Simulation summary

According to r²SCAN+rVV10, the reaction O-H* + CCTBA → O-Co2(CO)6(C6H10·H)* (CCTBA = dicobalt hexacarbonyl tert-butylacetylene) at a full inhibitor layer of (dimethylamino)trimethylsilane (bound by SiMe3(NMe2) + H* → SiC3H9* + C2H7N; 2.8 per nm²), less one molecule per cell, on a-SiO2 with an OH site density of 4.1 sites/nm² (in-plane cell area 1.45 nm²) (remark: not checked against measurements; one patch of a glass that a learned potential made; the slab has a lower form) has a reaction energy (from the separated reactants to the adsorbed products) of 1.02 eV. At the optB88-vdW//r²SCAN+rVV10 level, the reaction [C6H6N]* + HfCp(OMe)3 → OMe* + [C6H6N]Hf(C5H5)(OMe)2 (HfCp(OMe)3 = (cyclopentadienyl)trimethoxohafnium) at a full inhibitor layer of aniline (bound by aniline + OH* → C6H6N* + H2O; 4.2 per nm²), less one molecule per cell, on a-HfO2 with an OH site density of 6.7 sites/nm² (in-plane cell area 1.19 nm²) (remark: not checked against measurements; one patch of a glass that a learned potential made) shows a reaction energy (from the separated reactants to the separated products) of 0.29 eV. At the rev-vdW-DF2//r²SCAN+rVV10 level, the reaction AlMe3 → AlMe2* + Me* (AlMe3 = trimethylaluminium) at a full inhibitor layer of butanethiol (bound by BuSH → C4H9S* + ½ H2; 6.1 per nm²), less one molecule per cell, on bare W(110) slab (in-plane cell area 1.48 nm²) (remark: not checked against measurements; the inhibitors move aside, over an unknown barrier; the reference layer relaxed to a lower form) shows a reaction energy (from the separated reactants to the adsorbed products) of -1.00 eV. According to optB88-vdW//r²SCAN+rVV10, the reaction C4H11O3Si* + H2 → Si(nBu)(OH)3 + H* at a full inhibitor layer of butyltrihydroxysilane (bound by Si(nBu)(OH)3 → SiC4H11O3* + ½ H2; 5.6 per nm²) on bare TiN(100) slab (in-plane cell area 1.78 nm²) (remark: r2SCAN+rVV10 missed its lab check on layers' densities and losses) has a reaction energy (from the separated reactants to the adsorbed products) of 2.46 eV, a reaction energy (from the separated reactants to the separated products) of 3.02 eV and a desorption energy of the gaseous product of 0.57 eV. According to r²SCAN+rVV10, the reaction [C6H6N]* + SiH2(NEt2)2 → NEt2* + [C6H6N]SiH2(NEt2) (SiH2(NEt2)2 = bis(diethylamino)silane) at a full inhibitor layer of aniline (bound by aniline → C6H6N* + ½ H2; 5.4 per nm²) on bare Cu(111) slab (in-plane cell area 1.48 nm²) (remark: not checked against measurements; a surface atom is drawn up, over an unknown barrier) has a reaction energy (from the separated reactants to the adsorbed products) of 2.14 eV. At the HSE06-D3(BJ)//r²SCAN+rVV10 level, the reaction N-H* + Hf(NMe2)4 → N-Hf(NMe2)3* + HNMe2 (Hf(NMe2)4 = tetrakis(dimethylamido)hafnium) on β-Si3N4(0001) with a mixed termination of Si-H at 6.0 nm⁻² and NH at 6.0 nm⁻² (in-plane cell area 1.50 nm²) (remark: not checked against measurements; the gaseous product is hardly bound there) shows a reaction energy (from the separated reactants to the adsorbed products) of -0.23 eV.